Simulation summary

a shorted capacitor of polar (Pca21) Hf0.5Zr0.5O2 (001) between W(110) electrodes, 8 cation planes thick, ordered alloy, bcc W strained to fit the film, abrupt single-domain model, polarization counted from cubic fluorite, with 1/2 O added and 1/2 H added for each outermost cation at its top interface, polarized away from the top interface, at the interface that the polarization points toward
functional: r2SCAN+rVV10
remark: not checked against measurements
N_contacts/A for O(film)–W(electrode): 8.8 per nm²
minimum O(film)–W(electrode) interatomic distance d_min: 2.02 Å
average O(film)–W(electrode) bond length: 2.09 Å
N_contacts/A for Zr(film)–W(electrode): 15.1 per nm²
minimum Zr(film)–W(electrode) interatomic distance d_min: 2.82 Å
average Zr(film)–W(electrode) bond length: 3.26 Å